| compound | space group | functional | remark | MLIP activation barrier E$_a$ for H$_2$ dissociation from the gas phase at MLIP-optimized geometries [eV] |
|---|---|---|---|---|
| Co$_2$NiGe$_6$(031) | Immm | PET-MAD, on structures that it relaxed and DFT didn't | on (031), next to Ni | 0.50 |